1. Zr2Tl in P63/mmc: r²SCAN calculated VBM–CBM gap 0.00 eV
2. Zn4Ga3Al5O16 in R32: DD-RSH-CAM with spin-orbit coupling calculated VBM–CBM gap 7.06 eV
3. Ta4Se9 in Amm2: r²SCAN+rVV10 calculated VBM–CBM gap 0.00 eV
4. YbB4 in P4/mbm: r²SCAN calculated VBM–CBM gap 0.00 eV
5. RbY7Te20 in C2/c, monoclinic: HSE calculated VBM–CBM gap 0.56 eV
6. Cs4Li3TaAs4 in I-42m, tetragonal: optB86b-vdW calculated VBM–CBM gap 1.22 eV
7. Al3BN4 in Pmn2_1, orthorhombic: DD-RSH-CAM calculated VBM–CBM gap 6.71 eV
8. Nb7Mo2C8 in C2/m, monoclinic: r²SCAN calculated VBM–CBM gap 0.00 eV
9. Al7As3S6 in F222, orthorhombic: HSE calculated VBM–CBM gap 2.59 eV
10. YCu2InO4 in P-3m1: HSE calculated VBM–CBM gap 1.91 eV
11. KTlAl2As4S10 in P1: HSE calculated VBM–CBM gap 2.64 eV
12. InV2Cl6 in P2/m: HSE calculated VBM–CBM gap 1.37 eV
13. Mn2ScNbO6 in R3, rhombohedral: r²SCAN+U calculated VBM–CBM gap 2.75 eV
14. Zr2As in P4/nmm, tetragonal: r²SCAN+rVV10 calculated VBM–CBM gap 0.00 eV
15. CaTmAu2 in Fm-3m, cubic: MS2 (remark: 4f levels left out) calculated VBM–CBM gap 0.00 eV
16. Cu3AuI4 in P-43m: r²SCAN+rVV10 calculated VBM–CBM gap 1.06 eV